Computed values

1. AsSn3Te2 in I4/mmm: LDA softest optical mode frequency at q = 0 (negative if unstable) -44.23 1/cm
2. Cd2HgSSe2 in P3m1: GGA-PBEsol softest optical mode frequency at q = 0 (negative if unstable) 24.27 1/cm
3. SeTe2Zn3 in Cc: PET-OMat-S (machine-learned potential) softest optical mode frequency at q = 0 (negative if unstable) 39.91 1/cm
4. Na3NbSe4 in I-43m: PET-OMAD-S (machine-learned potential) softest optical mode frequency at q = 0 (negative if unstable) 67.84 1/cm
5. O12V6W in R-3: GGA-PBEsol softest optical mode frequency at q = 0 (negative if unstable) 119.5 1/cm
6. SiY3 in Pnma: GGA-PBEsol softest optical mode frequency at q = 0 (negative if unstable) 49.83 1/cm
7. Sr3PdP4 in Immm: SevenNet-0 (machine-learned potential) softest optical mode frequency at q = 0 (negative if unstable) -32.62 1/cm
8. C4Mo3Ta3 in P4mm: PET-OMat-S (machine-learned potential) softest optical mode frequency at q = 0 (negative if unstable) 51.68 1/cm
9. NiRuSn2Ta2 in I-42d: MACE-MPA-0 (machine-learned potential) softest optical mode frequency at q = 0 (negative if unstable) 77.64 1/cm
10. CoNb4Ru5 in C2/m: GGA-PBEsol softest optical mode frequency at q = 0 (negative if unstable) 80.65 1/cm
11. Ir2La3PtSn3 in P-62m: GGA-PBEsol softest optical mode frequency at q = 0 (negative if unstable) 71.40 1/cm
12. CaF6Mn in C2/m: PET-OMat-S (machine-learned potential) softest optical mode frequency at q = 0 (negative if unstable) 69.66 1/cm